DFT results

Measurements on ZrO2 (tetragonal, P42/nmc) find a smallest direct gap of 5.87 eV (film, nanostructure, 5 nm layers in Al2O3 nanolaminate, Al2O3 absorption subtracted, optical transmission and reflection). Within hybrid DFT (HSE06), t-zirconium oxide (sheared by +1.5% between the [100] and [001] axes) is found to have a calculated minimum direct energy gap of 5.775 eV.